We ran r²SCAN+rVV10 on the reaction Mo(NMe2)3* + H2 → MoH(NMe2)2* + HNMe2 on β-Si3N4(0001) with 6.0 OH and 6.0 NH per nm², carrying the product of O-H* + Mo(NMe2)4 → O-Mo(NMe2)3* + HNMe2 (1.50 nm² cell) (remark: not checked against measurements; the precursor's own reaction is doubtful; the slab has a lower form) and found that its ΔE$_{TS}$ (vs. separated reactants) is 1.04 eV, its reaction energy from the separated reactants to the adsorbed products is 0.23 eV, its ΔE$_r$ for non-interacting reactants going to non-interacting products is 0.80 eV and its by-product desorption energy is 0.57 eV.

When the reaction [C4H9S]* + LaCp3 → C5H5* + [C4H9S]La(C5H5)2 (LaCp3 = tris(cyclopentadienyl)lanthanum) at a full inhibitor layer of butanethiol (bound by BuSH → C4H9S* + ½ H2; 6.1 per nm²), less one molecule per cell, on clean W(110) surface (1.48 nm² cell) is calculated with r²SCAN+rVV10 (remark: not checked against measurements; from a constrained structure, not a true saddle; the reference layer relaxed to a lower form), the ΔE$_{TS}$ (vs. separated reactants) is 3.76 eV and the ΔE‡ (from the adsorbed state) is 4.55 eV.

We ran ωB97M-V//r²SCAN+rVV10 on the reaction O-H* + Ta(NtBu)(NMe2)3 → O-Ta(NHtBu)(NMe2)3* (Ta(NtBu)(NMe2)3 = (tert-butylimido)tris(dimethylamido)tantalum) at a full inhibitor layer of (dimethylamino)trimethylsilane (bound by SiMe3(NMe2) + H* → SiC3H9* + C2H7N; 2.8 per nm²) on amorphous SiO$_2$ with 4.1 OH/nm² (1.45 nm² cell) (remark: not checked against measurements; one patch of a glass that a learned potential made; the slab has a lower form) and found that its ΔE$_{TS}$ (vs. separated reactants) is 1.38 eV, its ΔE‡ (from the adsorbed state) is 2.17 eV and its reaction energy from the separated reactants to the adsorbed products is 0.70 eV.

When the reaction [C4H9S]* + ZrCp(NMe2)3 → NMe2* + [C4H9S]Zr(C5H5)(NMe2)2 (ZrCp(NMe2)3 = (cyclopentadienyl)tris(dimethylamido)zirconium) at a full inhibitor layer of butanethiol (bound by BuSH → C4H9S* + ½ H2; 5.6 per nm²) on clean TiN (100) facet (1.78 nm² cell) is calculated with r²SCAN+rVV10 (remark: not checked against measurements; a structure isn't fully relaxed; from a constrained structure, not a true saddle; the reference layer relaxed to a lower form), the ΔE$_{TS}$ (vs. separated reactants) is 6.67 eV and the ΔE‡ (from the adsorbed state) is 7.22 eV.

When the reaction [C2H4S2]H* + Hf(NMe2)4 → [C2H4S2]Hf(NMe2)3* + HNMe2 (Hf(NMe2)4 = tetrakis(dimethylamido)hafnium) at a full inhibitor layer of 1,2-ethanedithiol (bound by ethanedithiol → C2H5S2* + ½ H2; 3.2 per nm²), less one molecule per cell, on clean Ru(0001) surface (1.57 nm² cell) is calculated with rev-vdW-DF2//r²SCAN+rVV10 (remark: not checked against measurements), the ΔE$_{TS}$ (vs. separated reactants) is -0.61 eV, the ΔE‡ (from the adsorbed state) is 0.34 eV, the reaction energy from the separated reactants to the adsorbed products is -1.77 eV and the ΔE$_r$ for non-interacting reactants going to non-interacting products is -1.28 eV.

When the reaction SiH(NMe2)3 → Si(NMe2)3* + H* (SiH(NMe2)3 = tris(dimethylamino)silane) at a full inhibitor layer of butanethiol (bound by BuSH → C4H9S* + ½ H2; 6.1 per nm²) on clean Cu(111) surface (1.48 nm² cell) is calculated with rev-vdW-DF2//r²SCAN+rVV10 (remark: not checked against measurements; a structure isn't fully relaxed; a surface atom is drawn up, over an unknown barrier; from a constrained structure, not a true saddle; its electronic state is in doubt), the ΔE$_{TS}$ (vs. separated reactants) is 3.40 eV, the ΔE‡ (from the adsorbed state) is 3.80 eV and the TS energy on the inhibited surface relative to that on the uninhibited surface, each at its best site is 3.95 eV.

When the reaction [C6H5N]H* + Y(MeCp)3 → [C6H5N]Y(MeCp)2* + MeCpH (Y(MeCp)3 = tris(methylcyclopentadienyl)yttrium) at a full inhibitor layer of aniline (bound by aniline + OH* → C6H6N* + H2O; 4.2 per nm²), less one molecule per cell, on amorphous HfO$_2$ with 6.7 OH/nm² (1.19 nm² cell) is calculated with r²SCAN+rVV10 (remark: not checked against measurements; an unconfirmed saddle; one patch of a glass that a learned potential made), the ΔE$_{TS}$ (vs. separated reactants) is 1.36 eV and the ΔE‡ (from the adsorbed state) is 2.35 eV.

We ran r²SCAN+rVV10 on the reaction O-[C4H12NSi]* + MoO2(acac)2 → O-MoO(acac)2(O[C4H12NSi])* (MoO2(acac)2 = bis(acetylacetonato)dioxomolybdenum) at a full inhibitor layer of bis(dimethylamino)dimethylsilane (bound by SiMe2(NMe2)2 + H* → SiC4H12N* + C2H7N; 1.8 per nm²) on amorphous Al$_2$O$_3$ with 7.2 OH/nm² (1.11 nm² cell) (remark: not checked against measurements; one patch of a glass that a learned potential made; the slab has a lower form) and found that its ΔE$_{TS}$ (vs. separated reactants) is 1.71 eV and its reaction energy from the separated reactants to the adsorbed products is -0.55 eV.